Formula, Symmetry, Case, Functional, Remark, Result, experiment
perovskite SrTiO3 with 4 Ca for Sr in 8 formula units, -, "one quasi-random cell, (001) film clamped to the lattice of SrVO3, space group Pm, pseudocubic axes a ≤ b", LDA, not checked against measurements; for one orientation of the dopants, lattice parameter a 3.776 Å; lattice constant b 3.776 Å; c-axis lattice constant 3.853 Å; unit-cell volume per formula unit (V/Z) 54.95 Å³, -
B1-phase GaN with Yb occupying 33.3% of cation sites, -, "stress-free, Ga32Yb16N48 SQS supercell, one configuration", r2SCAN+rVV10, not checked against measurements, lattice parameter a 4.488 Å, -
"B-substituted Al0.67Sc0.33N in the zinc blende structure, with a B cation site fraction of 4.17%", -, "stress-free, Al30Sc16B2N48 SQS supercell, one configuration", r2SCAN+rVV10, not checked against measurements, lattice parameter a 4.501 Å, -
Rh, Fm-3m, under a constant hydrostatic tension of 2 GPa, r2SCAN, -, lattice parameter a 3.809 Å, "Rh (fcc, Fm-3m) at ambient pressure: a = 3.796 Å (293 K)"